Computed values

crystal; symmetry; case; method; result; observed
RbSr2O6I; R-3; -; PBEsol+D3(BJ); "average high-frequency dielectric constant 3.251; long-wavelength index of refraction (isotropic average) 1.803; birefringence (ne − no) 0.014"; -
IrGaAl2; Cmcm; -; BEEF-vdW; near-Fermi-level density of states (DOS, window half-width ≈ 0.2 eV) 0.268 states/eV per atom; -
Al3Ga4InSb8; R3m, #160; -; PET-OMat-S (machine-learned potential); V/N 30.9 Å³/atom; -
Ga2O3; Pbcn, #60; -0.5% biaxial strain in the (010) plane; HSE06; "lattice parameter along the a axis 7.312 Å; lattice parameter b 5.009 Å; lattice parameter c 5.080 Å; volumetric mass density 6.691 g/cm^3; ⟨dNN⟩ 1.932 Å; shortest Ga–neighbor distance in the first coordination shell 1.923 Å"; unstrained Ga2O3 (hexagonal): density = 6440 kg/m³